Simulation summary

At the DD-r2SCAN level, Nb on Hf's site next to Si on Hf's site in monoclinic HfO2 (P21/c) (net spin 1 μB at charge 0 and 2 μB at charge -1, in a metastable form at charge 0) (remark: from an extrapolated curve; such barriers missed their lab check, and real ones can be far lower) shows an electron capture barrier E$_{b}$ (classical, CCD, initial charge state q = 0) of 0.27 eV.